Computed values

## TaSbO5 (Pm)
MACE-MPA-0+D3(BJ) (machine-learned potential) results
remark: doubtful
shear modulus (Hill average): 79.58 GPa
Young's modulus (Hill average): 209.3 GPa
Poisson's ratio (Hill average): 0.315
longitudinal speed of sound in a polycrystal: 6.758 km/s
transverse speed of sound in a polycrystal: 3.511 km/s
elastic Debye temperature: 484.7 K

## delafossite CuAlO2 (R-3m)
LDA results
shear modulus (Hill average): 87.72 GPa
Young's modulus (Hill average): 229.0 GPa
elastic constant C11: 318.7 GPa
elastic constant C12: 81.15 GPa
elastic constant C13: 104.6 GPa

## LaYAlScO6 (R3)
PW91 results
shear modulus (Hill average): 60.38 GPa
Young's modulus (Hill average): 155.5 GPa
elastic constant C11: 240.8 GPa
elastic constant C12: 101.2 GPa
elastic constant C13: 57.55 GPa

## Sr2ZrRuO6 (P4/mmm)
MACE-MPA-0 (machine-learned potential) results
shear modulus (Hill average): 74.10 GPa
Young's modulus (Hill average): 191.9 GPa
Poisson's ratio (Hill average): 0.295
longitudinal speed of sound in a polycrystal: 6.757 km/s
transverse speed of sound in a polycrystal: 3.643 km/s
elastic Debye temperature: 504.9 K

## WZ AlAs, at the lattice parameters of GaAs
PBEsol results
shear modulus (Hill average): 38.03 GPa
Young's modulus (Hill average): 97.74 GPa
elastic constant C11: 132.2 GPa
elastic constant C12: 54.27 GPa
elastic constant C13: 39.44 GPa
experiment: unstrained AlAs (F-43m): shear modulus 42.4 GPa, Young's modulus 116 GPa

## CsRbZrCl6 (F-43m)
PET-OMAD-S (machine-learned potential) results
shear modulus (Hill average): 5.83 GPa
Young's modulus (Hill average): 15.19 GPa
elastic constant C11: 18.68 GPa
elastic constant C12: 9.89 GPa
elastic constant C44: 7.05 GPa

## RuNiSi4 (R-3m)
PET-OMat-S (machine-learned potential) results
shear modulus (Hill average): 31.95 GPa
Young's modulus (Hill average): 89.50 GPa
elastic constant C11: 185.2 GPa
elastic constant C12: 132.1 GPa
elastic constant C13: 124.0 GPa
elastic constant C33: 226.4 GPa

## ordered Sn0.5Ge0.5C7 (P-42m)
PBE results
shear modulus (Hill average): 248.6 GPa
Young's modulus (Hill average): 580.5 GPa
elastic constant C11: 586.6 GPa
elastic constant C12: 141.0 GPa
elastic constant C13: 144.6 GPa